First-principles data

Formula, Functional, Remark, "Surface reaction energy ΔE, each adsorbate in its own cell [eV]"
cyclo[CH(O)CHCHCHCHCH]* → C6H6* + O* on Mo(111), r²SCAN+rVV10//rev-vdW-DF2, not checked against measurements, -1.15
surface step CH3C(C)C(CH2)CH3* + O* → CH3C(CH2)C(C)CH2* + OH* on the (10-15) face of ruthenium, optB88-vdW//rev-vdW-DF2, not checked against measurements, -0.07